According to RPBE, HfMo2 in Fd-3m (remark: not checked against measurements) has a G/A (ballistic) across (001) of 0.608 ×10¹⁵ S/m², a G/A (ballistic) across (110) of 0.615 ×10¹⁵ S/m², a G/A (ballistic) across (111) of 0.600 ×10¹⁵ S/m² and a direction-averaged specific Sharvin conductance of 0.613 ×10¹⁵ S/m².
According to r²SCAN+rVV10//rev-vdW-DF2, CH₃CH₂CH₂CH₂(a) → CH₃CH₂CH₂CH(a) + H(a) on the Ru(0001) facet (remark: the same calculation in rev-vdW-DF2 missed its lab check) has an activation barrier relative to the adsorbed reactant of 0.21 eV.
According to BEEF-vdW on rev-vdW-DF2 geometries, an ordered monolayer of the phosphonic acid C4H11O3P (R-PO(OH)2 → RPO3H* + H*, R = butyl, H* on a surface anion) on clean α-Al₂O₃(0001) surface (surface density 5.11 molecules per nm², 1 in each cell) (remark: not checked against measurements; protons moved, so the layer isn't quite the equation's product; includes a rearrangement of the surface) has an energy of reaction per attached molecule starting from the unfunctionalised substrate and the gas (negative if downhill) of -2.99 eV.
According to B2GP-PLYP-D3(BJ)//ωB97X-D3(BJ), gaseous MoHCl4 (name: tetrachlorohydridomolybdenum) (remark: not checked against measurements) has an IE_v of 8.51 eV, an adiabatic ionization potential with rearrangement of the cation of 8.22 eV, a vertical electron affinity EA_v of 2.72 eV, an adiabatic electron affinity of 3.39 eV and a vertical detachment energy (VDE) of the anion of 3.74 eV.
According to r²SCAN ΔSCF on r²SCAN+rVV10 geometries, a surface O atom (bonded to H, O and Hf; donating an H bond to F; 0.1 Å below the adsorbate-free surface's top heavy atom) beside reacted F2 (split into 2 × F (on Hf)) on hydroxylated monoclinic HfO2(-111), with 2.3 terminal OH and 2.3 bridging OH per nm² (coverage 0.76 per nm²) (remark: its lab check passed, but had no case like this; other products may be lower) has an O 1s BE shift from the substrate line (initial-state part only) of 2.86 eV.
At the BEEF-vdW on rev-vdW-DF2 geometries level, an ordered monolayer of the silanetriol C12H25F3O3Si (O-H* + R-Si(OH)3 → O-Si(OH)2R* + H2O, R = 12,12,12-trifluorododecyl) on (101) face of α-cristobalite (SiO₂) bearing 4.9 single silanol groups per square nanometre (surface density 4.9 molecules per nm², 2 in each cell) (remark: not checked against measurements; the silanes aren't cross-linked) shows an energy of reaction per attached molecule starting from the unfunctionalised substrate and the gas (negative if downhill) of -1.18 eV.
According to ωB97M-V//ωB97X-D3(BJ), gaseous HfI4 (name: hafnium tetraiodide) has a Hf 5d character of the added electron's orbital in the geometry-optimised anion of 64 %, an I 5p character of the added electron's orbital in the geometry-optimised anion of 18 %, a Hf 6s character of the added electron's orbital in the geometry-optimised anion of 5 %, a contribution from outside the free atoms' occupied shells to the extra electron's orbital in the optimised anion of 12 % and a root-mean-square orbital radius r_rms of the excess electron (relaxed anion) of 1.9 Å.
According to G₀W₀@r²SCAN + r²SCAN relaxation energies, substitutional P on the Be site in bromellite (BeO) (remark: an unsure finite-size correction; the host's gap may be too narrow; not converged with the cell's size; not checked against measurements) has a transition level (+1/+3) above E_v of 5.40 eV and a triple acceptor level (-3/-2) above E_v of 8.08 eV.